First-principles data

In7P4Sb3 in P1, neutral point defect In_P (site 3 of 4), pure-element reservoirs, 28-atom supercell
functional: r2SCAN+SOC
remark: doubtful: it includes the strain energy of another functional's geometry
defect formation energy: 1.97 eV

GeSc5Te5 in C2/m, (100) facet, 6.0-Å-thick slab
functional: DFT (PBEsol)
surface energy: 1.08 J/m²

Hg2Yb in P6/mmm, point defect Ta_Yb, 1 of 12 replaced
functional: vdW-DF2
substitution energy: 4.45 eV

ordered CaSe0.8Te0.2 in I4/m, neutral point defect H_i, 30-atom supercell
functional: hybrid DFT (HSE06)
remark: doubtful
computed widest gap near the Fermi level: 1.433 eV

NiPd2 in I4/mmm, (100) facet, 5.4-Å-thick slab
functional: hybrid DFT (HSE06)
density of states within about 0.2 eV of the Fermi level: 0.334 states/eV per atom
spin polarisation near the Fermi level: -36.12 %
largest spin moment on one atom: 1.380 μB

Ir3V in P6_3/mmc, (0001) facet, 8.6-Å-thick slab
functional: DFT (PBEsol)
surface energy: 2.97 J/m²

AgAl15Co3Ni2 in Cm
functional: DFT (PBEsol)
mean distance from Ni to its 6 nearest neighbours: 2.518 Å
mean distance from Ag to its 6 nearest neighbours: 2.593 Å

ordered TaSe0.25S1.75 in Pm
functional: r2SCAN+D3(BJ)
volume: 19.6 Å³ per atom

TaSn3S4Se4 in P2/m
functional: r2SCAN+D3(BJ)
lattice constant a: 6.509 Å
lattice constant b: 3.697 Å
lattice constant c: 12.08 Å

AgPd5 in P4/mmm
functional: PET-MAD-S 1.6 (machine-learned potential)
volume: 15.3 Å³ per atom

FeHf6Ni in I4/mmm, (100) facet, 6.7-Å-thick slab
functional: hybrid DFT (HSE06)
work function: 3.79 eV

Nb5Se2 in I4/mmm, 2D form, 2 monolayers
functional: r2SCAN+D3(BJ)
computed band gap: 0.00 eV

SrAg2SiTe3Se in P1
functional: PET-OMat-S (machine-learned potential)
bulk modulus: 23 GPa

cobalt phosphosulfide in Pmn2_1, neutral point defect S_P, 24-atom supercell
functional: mTASK
net spin moment of the cell: 0.942 μB
largest spin moment on one atom: 0.402 μB

AgO2Sb in P2_1/m
functional: DFT (PBEsol)
static permittivity: 14.1

Nb3Se4 in P6_3/m
functional: BEEF-vdW
density of states within about 0.4 eV of the Fermi level: 0.470 states/eV per atom

Cl2PtS2 in C2/m, 2D form, 3 monolayers
functional: HISS
computed band gap: 1.79 eV

Hf2CrB6 in P6/mmm, (10-10) surface, 13.8 Å film
functional: PBEsol+DMFT
largest lasting moment of a d shell in the paramagnet: 1.271 μB
largest instantaneous moment of a d shell: 2.272 μB
mass enhancement of the quasiparticles: 2.568

Rb2SnTe4Zn2 in C2/m, (010) facet, 8.9-Å-thick slab
functional: vdW-DF3-opt1
electron affinity: 3.18 eV

RbCuCl3 in I4/mmm, (100) surface, 6.8 Å film
functional: DFT (PBEsol)
surface energy: 0.17 J/m²

BaBiO6SbSr in R3, point defect Pb_Bi, 1 of 4 replaced
functional: r2SCAN+rVV10
remark: doubtful
net spin moment of the cell: 0.926 μB

Al2SiSe in I-42d
functional: DFT (PBEsol)
lowest optical phonon at the zone centre (negative if imaginary): 87.73 cm⁻¹

ordered W0.5Mo0.5AlN2 in P3m1
functional: hybrid DFT (HSE06)
computed band gap: 0.00 eV

Hf2ZrS4Se2, neutral Hf vacancy (site 2 of 2) in a sheet, 36-atom cell
functional: hybrid DFT (HSE06)
remark: doubtful
ionization potential: 6.80 eV